Calculated properties

Task: estimate the vdW-DF2 result for Ir₅Ta (space group Cmmm, no. 65).
Answer: formation energy per atom -0.4 eV per atom

Q: What does SCAN give for Au₄K₄Se₇S (space group Imm2, no. 44) (remark: doubtful: it includes the strain energy of another functional's geometry)?
A: The energy relative to the composition-weighted average of KAuSe₂ and KAuS₂ in their P4/mbm forms is 2.074 meV/atom.

Q: What does HSE12s give for TmPtSb (space group F-43m)?
A: The total magnetic moment per atom is 0.7 Bohr magnetons per atom.

Q: What does optB88-vdW give for rocksalt GaN(110) (space group Fm-3m, no. 225) (4.5 Å film) (remark: doubtful: it includes the strain energy of another functional's geometry)?
A: The surface energy is 2.1 J/m^2.